Calculated properties

formula  case  functional  remark  minimum Ti–Ti distance within the cluster [angstrom]  d$_{min}$(O_surf) [angstrom]  sum of the Bader charges of the cluster atoms [e]  m$_{s}$ of the cluster (Hirshfeld, net) [Bohr magnetons]  E$_{adh}$ (vs. isolated cluster at its as-adsorbed geometry, positive if bound) [eV]
titanium cluster (n = 5) on a bare monoclinic-phase HfO$_{2}$(-111) substrate  most favorable lying-down configuration  r2SCAN+rVV10  the flat form isn't level  2.53  1.95  2.22  5.2  10.82